DFT results

compound	case	functional	remark	intensity-weighted average harmonic wavenumber [1/cm]
hydroxylated α-cristobalite SiO$_2$(101) (single silanols, 4.9 OH/nm²)	band of the antisymmetric N-C stretch of CH3 bonded to N (mixed with the rock of CH3 bonded to N; 2 modes per cell) at the reacting site after the step O-SiMe3* + Sn(NMe2)4 → O-Sn(NMe2)3* + SiMe3(NMe2) (earlier: SiMe3(NMe2) binds at O-H and loses NMe2 as HNMe2), 1.6 nm² cell	rev-vdW-DF2	such values missed their lab check in r2SCAN+rVV10; the product may have lower forms	1162